DFT results

In2SSe2 in I4_1md, #109 / r2SCAN0 / calculated minimum direct band gap 3.232 eV
ordered In0.25Ga0.75As0.5Sb0.5 in Amm2, #38, under an applied pressure of 8 GPa / r²SCAN / maximum distance from Ga to its first-shell neighbors 2.551 Å / relative volume change -10.38 %